Calculations on AuCaP (space group P6̄m2) with r2SCAN-L yield a calculated band gap of 0.00 eV. Calculations on AlScSi₂ (space group P3̄m1) with PBEsol (remark: without LO-TO splitting) yield a highest zone-center phonon of 424 cm-1. With r2SCAN, we obtain for TaNbCN (space group R-3m) a volume of 11.1 Å³/atom. With r2SCAN, we obtain for Mo₁₃Ti₃ (space group Amm2) a lattice constant a of 6.302 Å, a lattice constant b of 8.889 Å, a lattice constant c of 8.924 Å, a density of 9.240 g/cm³ and a mean distance to the nearest neighbour of 2.711 Å. Calculations on Cu2C3S3 (space group P-1) (at 12 GPa) with PBEsol yield a density of states within about 0.4 eV of the Fermi level of 0.284 states/eV per atom. Calculations on GaAgY (space group C2/m) with BEEF-vdW yield a formation energy of -0.46 eV/atom. With sX-LDA, we obtain for C₁₆H₃₀Si₂ (space group P1̄) (at 2 gigapascals) a calculated smallest direct gap of 4.380 eV. Calculations on GaIn₅P₃Sb₃ (space group P3m1) (+2.4% strain along the [0001] axis, no transverse cell relaxation) with r2SCAN yield a mean distance to the nearest neighbour of 2.607 Å, a shortest distance from Ga to its first shell of neighbours of 2.395 Å and a longest distance from Ga to its first shell of neighbours of 2.679 Å. With PBEsol, we obtain for HgZnSeTe (space group Pmm2) (on the lattice of CdZnSeTe) a calculated band gap of 0.00 eV. With EAM (force field), we obtain for Fe5CoPd4 (space group Cmmm) a volume of 13.0 Å³/atom. With PBEsol+SOC, we obtain for VSb₃Se₈ (space group R3̄m) a calculated band gap of 0.00 eV. Calculations on Pb₂Cs₄Cl₄IBr₃ (space group Amm2) with MGGAC yield an electron effective mass of 0.36 m_e.